Calculated properties

Crystal; Case; Theory; Remark; Result
m-HfO2(001) on a-SiO2; "O atom (bonded to 4 Hf at 2.07 to 2.35 Å; 2.6 Å from the defect's centre; 2.4 Å into the monoclinic HfO2 from the interface) at an O vacancy (charge +2; 3.5 Å into the monoclinic HfO2 from the interface) in a stack"; HSE06 ΔSCF; "atoms' shifts narrowly missed their lab check; one small model of the interface; atoms move off their sites; the defect has rebonded away from its first site"; core-level O 1s binding-energy shift (relative to the mean line inside the monoclinic HfO2 without the defect) 1.25 eV
OH-terminated amorphous Al2O3 (7.2 OH nm⁻²); "O atom (bonded to C and Si; accepting an H bond from N, accepting an H bond from O) of intact adsorbed (3-aminopropyl)triethoxysilane, at a coverage of 0.45/nm²"; HSE06 ΔSCF on r2SCAN+rVV10 geometries; "not checked against measurements; one small patch, and a learned potential made the glass; the surface is metastable, as it has a lower form"; core-level O 1s binding-energy shift (relative to O bonded to C and Si in gaseous APTES) 0.36 eV
amorphous indium gallium zinc oxide with an atomic ratio of In:Ga:Zn = 2:1:3; "O atom (neighbours Zn at 1.86 Å (which has 4 O), Ga at 2.01 Å (5 O), Zn at 2.02 Å (4 O), Zn at 2.36 Å (4 O); 2.51 Å from the defect) at interstitial H (charge -1; as H on metal; nearest metals Zn at 1.6 Å, Zn at 1.7 Å, Zn at 2.8 Å, Zn at 2.8 Å and Ga at 3.0 Å)"; r2SCAN ΔSCF; "not checked against measurements; a learned potential made the glass; usually not the lowest form at this charge; without the cell's charged background, about 0.2 eV higher per unit of positive charge"; core-level O 1s binding-energy shift (relative to its element's mean in the defect-free film) -0.27 eV
bilayer of a-HfO2 on top of a-Al2O3; "O atom (bonded to 1 Al at 1.71 Å and 1 Hf at 1.95 Å with an angle of 152°; 3.2 Å from the defect's centre; 0.4 Å into the amorphous HfO2 from the interface) at an O vacancy with added F (charge +1; 0.1 Å into the amorphous Al2O3 from the interface) in a stack"; HSE06 ΔSCF; "atoms' shifts narrowly missed their lab check; one small model of the interface; includes a wider rearrangement of the stack; atoms move off their sites"; core-level O 1s binding-energy shift (relative to the same atom without the defect) -0.88 eV
hydroxyl-covered m-HfO2(-111) with terminal OH at 2.3/nm², bridging OH at 2.3/nm² and H2O at 2.3/nm²; "O atom (in C5H7O2; bonded to C; accepting 3 H bonds from O) of reacted acetylacetone (enol) (split into C5H7O2 (on Hf) and H (on O)), at a coverage of 0.76/nm²"; HSE06 ΔSCF on r2SCAN+rVV10 geometries; "not checked against measurements; other products may be lower"; core-level O 1s binding-energy shift (relative to O bonded to C in gaseous Hacac) -1.03 eV
bare Cu(111); "O atom (bonded to C, and to Cu of the surface; accepting an H bond from O) of intact adsorbed 2,2,6,6-tetramethyl-3,5-heptanedione (enol), coverage 0.67 per nm²"; r2SCAN ΔSCF on r2SCAN+rVV10 geometries; not checked against measurements; "core-level O 1s binding-energy shift (relative to O bonded to C in gaseous Hthd, after adding the adsorbate-free surface's work function) -0.76 eV; initial-state part of the O 1s shift (relative to O bonded to C in gaseous Hthd, after adding the adsorbate-free surface's work function) 1.49 eV; final-state (screening) part of the O 1s shift (relative to O bonded to C in gaseous Hthd, after adding the adsorbate-free surface's work function) -2.25 eV"
amorphous indium gallium zinc oxide with an atomic ratio of In:Ga:Zn = 5:1:6; "O atom (of a hydroxyl; neighbours In at 2.24 Å (which has 6 O), In at 2.28 Å (6 O), In at 2.34 Å (6 O); H at 0.996 Å; 1.0 Å from the defect) at interstitial H (charge +1; as a hydroxyl; nearest metals Zn at 2.4 Å, In at 2.5 Å, In at 2.6 Å, In at 2.7 Å and In at 3.0 Å)"; r2SCAN ΔSCF; "a learned potential made the glass; the structure isn't a minimum in HSE06; without the cell's charged background, about 0.2 eV higher per unit of positive charge"; core-level O 1s binding-energy shift (relative to its element's mean in the defect-free film) 1.22 eV
(111)Si/SiO2 structure (model no. 2); "O atom (bonded to 3 Si at 1.75 to 1.89 Å; 1.8 Å from the defect's centre; 1.4 Å into the amorphous SiO2 from the interface) at a Si dangling bond (backed by three O) (charge +1; 1.0 Å into the amorphous SiO2 from the interface) in a stack"; r2SCAN ΔSCF on HSE06 geometries; "atoms' shifts narrowly missed their lab check; one small model of the interface"; core-level O 1s binding-energy shift (relative to the same atom without the defect) 2.37 eV
bilayer of a-SiO2 on top of a-InGaZnO4; "O atom (bonded to 2 Si at 1.63 Å with an angle of 131°; 4.9 Å from the defect's centre; 5.5 Å into the amorphous SiO2 from the other interface) at an O vacancy (charge 0; 3.0 Å into the amorphous SiO2 from the interface) in a stack"; PBEsol ΔSCF on HSE06 geometries; "atoms' shifts narrowly missed their lab check; one small model of the interface"; "core-level O 1s binding-energy shift (relative to the same atom without the defect) -0.04 eV; initial-state part of the O 1s shift (relative to the same atom without the defect) -0.04 eV; final-state (screening) part of the O 1s shift (relative to the same atom without the defect) 0.00 eV"
SiO2 on the polar faces of 4H-SiC; "O atom (bonded to 3 Si at 1.74 to 1.81 Å; 4.7 Å from the defect's centre; 5.6 Å into the amorphous SiO2 from the interface at the C face (000-1) of 4H-SiC) at an O vacancy (charge +2; 2.5 Å into the amorphous SiO2 from the interface at the C face (000-1) of 4H-SiC) in a stack"; r2SCAN ΔSCF on HSE06 geometries; "atoms' shifts narrowly missed their lab check; one small model of the interface; atoms move off their sites; not converged with the cell's size"; core-level O 1s binding-energy shift (relative to the same atom without the defect) 2.99 eV
bilayer of a-Al2O3 on top of a-SiO2; "O atom (bonded to 2 Al at 1.71 to 1.76 Å with an angle of 128°; 3.6 Å from the defect's centre; 3.6 Å into the amorphous Al2O3 from the other interface) at an O vacancy (charge -2; 4.4 Å into the amorphous Al2O3 from the interface) in a stack"; HSE06 ΔSCF; "atoms' shifts narrowly missed their lab check; one small model of the interface; includes a wider rearrangement of the stack"; core-level O 1s binding-energy shift (relative to the mean line inside the amorphous Al2O3 without the defect) -2.40 eV
a-InGaZnO4 (cooling rate 3 K/ps); "O atom (neighbours Ga at 1.93 Å (which has 5 O), Ga at 1.99 Å (5 O), In at 2.26 Å (6 O), In at 2.27 Å (6 O); 1.67 Å from the defect) at an O vacancy (charge +2; the missing O was bonded to 3 Ga; nearest metals Ga at 1.6 Å, Ga at 2.1 Å, Ga at 2.7 Å, Ga at 2.7 Å and In at 3.2 Å)"; r2SCAN ΔSCF; "not checked against measurements; a learned potential made the glass; includes a lasting rearrangement of the glass; without the cell's charged background, about 0.2 eV higher per unit of positive charge"; core-level O 1s binding-energy shift (relative to its element's mean in the defect-free film) 0.01 eV
amorphous oxide of Ga and Zn in the atomic ratio 5:1; "O atom (of a hydroxyl; neighbours Ga at 1.93 Å (which has 4 O), Zn at 2.18 Å (3 O), Ga at 2.23 Å (5 O); H at 1.008 Å; 1.01 Å from the defect) at interstitial H (charge -1; as a hydroxyl; nearest metals Ga at 2.4 Å, Ga at 2.6 Å, Zn at 2.6 Å, Ga at 2.7 Å and Zn at 2.9 Å)"; r2SCAN ΔSCF; "a learned potential made the glass; metals trap two of the electrons; includes a lasting rearrangement of the glass; without the cell's charged background, about 0.2 eV higher per unit of positive charge"; core-level O 1s binding-energy shift (relative to its element's mean in the defect-free film) 1.44 eV
Si(001)–HfO2 interface; "O atom (bonded to 3 Hf at 2.01 to 2.25 Å; 0.4 Å from the defect's centre; 5.1 Å into the amorphous HfO2 from the interface) at an O vacancy (charge +2; 5.3 Å into the amorphous HfO2 from the interface) in a stack"; PBEsol ΔSCF on HSE06 geometries; "atoms' shifts narrowly missed their lab check; one small model of the interface; includes a wider rearrangement of the stack; atoms move off their sites; the defect has rebonded away from its first site; not converged with the cell's size"; "core-level O 1s binding-energy shift (relative to the mean line inside the amorphous HfO2 without the defect) 0.42 eV; initial-state part of the O 1s shift (relative to the mean line inside the amorphous HfO2 without the defect) 0.45 eV"
amorphous Al2O3 capacitor with TiN(001) electrodes and 5.2 excess O atoms per nm²; "O atom (bonded to 1 Ti at 1.85 Å and 2 Al at 1.98 to 2.00 Å; bonded to the added Ti; 3.9 Å into the amorphous Al2O3 from the electrode's outer plane) at Ti on Al's site (2.2 Å into the amorphous Al2O3 from the electrode's outer plane) in a stack"; PBEsol ΔSCF on r2SCAN geometries; "atoms' shifts narrowly missed their lab check; one small model of the interface; the stack has a lower, rebuilt form"; "core-level O 1s binding-energy shift (relative to the same atom without the defect) 0.17 eV; initial-state part of the O 1s shift (relative to the same atom without the defect) 1.02 eV; final-state (screening) part of the O 1s shift (relative to the same atom without the defect) -0.85 eV"
cubic Y2O3; H_i-Ca_Y pair, charge 0, on the Y site with 6 O at 2.28 Å, atom: O with 1 H at 0.99 Å, 3 Y at 2.34 to 2.62 Å, 1 Ca at 2.45 Å and 1 O at 2.80 Å, 1.0 Å from the defect; r2SCAN ΔSCF; such values missed their lab check; "core-level O 1s binding-energy shift (relative to the perfect crystal) 2.47 eV; initial-state part of the O 1s shift (relative to the perfect crystal) 1.68 eV; final-state (screening) part of the O 1s shift (relative to the perfect crystal) 0.79 eV"
amorphous oxide of In and Zn in the atomic ratio 2:1; "O atom (neighbours Zn at 1.83 Å (which has 3 O), Zn at 1.97 Å (5 O), In at 2.04 Å (4 O); 2.59 Å from the defect) at an O vacancy (charge +2; the missing O was bonded to 1 In and 3 Zn; nearest metals Zn at 1.9 Å, Zn at 2.3 Å, Zn at 2.4 Å, In at 2.5 Å and In at 3.3 Å)"; LAK ΔSCF on r2SCAN geometries; "not checked against measurements; a learned potential made the glass; without the cell's charged background, about 0.2 eV higher per unit of positive charge"; core-level O 1s binding-energy shift (relative to its element's mean in the defect-free film) 0.17 eV
bilayer of a-ZrO2 on top of a-Al2O3; "O atom (bonded to 3 Al at 1.73 to 1.82 Å; 4.3 Å from the defect's centre; 3.0 Å into the amorphous Al2O3 from the interface) at an O vacancy (charge +1; spin moment 1 μB; 0.5 Å into the amorphous Al2O3 from the interface) in a stack"; PBEsol ΔSCF on HSE06 geometries; "atoms' shifts narrowly missed their lab check; one small model of the interface; the mean of any spin-split line; includes this model's interface dipole"; core-level O 1s binding-energy shift (relative to the mean line inside the amorphous ZrO2 without the defect) 0.57 eV
periclase (MgO); Na_Mg, charge -1, atom: O with 5 Mg at 2.00 to 2.09 Å and 1 Na at 2.22 Å, 2.2 Å from the defect; PBEsol ΔSCF on r2SCAN geometries; such values missed their lab check; core-level O 1s binding-energy shift (relative to the perfect crystal) -0.79 eV
amorphous oxide of In and Ga in the atomic ratio 2:1; "O atom (neighbours Ga at 1.86 Å (which has 4 O), In at 2.12 Å (6 O), In at 2.14 Å (5 O); 2.58 Å from the defect) at interstitial H (charge -1; as H on metal; nearest metals In at 1.8 Å, In at 1.8 Å, Ga at 3.0 Å, Ga at 3.1 Å and In at 3.3 Å)"; r2SCAN ΔSCF; "not checked against measurements; a learned potential made the glass; usually not the lowest form at this charge; without the cell's charged background, about 0.2 eV higher per unit of positive charge"; core-level O 1s binding-energy shift (relative to its element's mean in the defect-free film) -0.68 eV
amorphous Al2O3 on amorphous InGaZnO4; "O atom (bonded to 2 Ga at 1.78 to 1.95 Å and 1 Al at 1.94 Å; 3.9 Å from the defect's centre; 0.8 Å into the amorphous InGaZnO4 from the interface) at an O vacancy with added 2 H (charge +2; 1.7 Å into the amorphous InGaZnO4 from the interface) in a stack"; HSE06 ΔSCF; "atoms' shifts narrowly missed their lab check; one small model of the interface"; core-level O 1s binding-energy shift (relative to the same atom without the defect) 1.01 eV